| compound | space group | case | theory | remark | defect formation energy [eV] |
|---|---|---|---|---|---|
| ThSiS | I4/mmm | neutral Th vacancy, 30-atom cell, from the pure elements | DFT (LDA) | doubtful: it includes the strain energy of another functional's geometry | 5.39 |